Simulation summary

Compound & Symmetry & Method & Remark & Mixing enthalpy (reference states: V and Cr, both in space group Im-3m) [meV per atom] \\
\hline
CrV3 & Fm-3m, cubic & BLYP & doubtful & -34.65 \\